Simulation summary

[r²SCAN+rVV10] (0001) surface of ruthenium with every fcc hollow occupied by one hydrogen atom, Cl atom (bonded to Ga; one of 3 alike) of intact adsorbed GaCl3, adsorbed at a surface density of 0.99 × 10¹⁴ per cm²: Cl-Ga bond distance = 2.17 Å, z − z(top heavy atom of the adsorbate-free surface) = 3.5 Å
[r²SCAN+rVV10] amorphous HfO2 surface with OH at an areal density of 6.7 nm⁻², Cl atom (bonded to Ga, and to Hf of the surface) of intact adsorbed GaCl3, adsorbed at a surface density of 0.84 × 10¹⁴ per cm² (remark: one small patch, and a learned potential made the glass; a bond of the surface opens): Cl-Ga bond distance = 2.21 Å, d(Cl–Hf_surf) = 3.05 Å, z − z(top heavy atom of the adsorbate-free surface) = -0.9 Å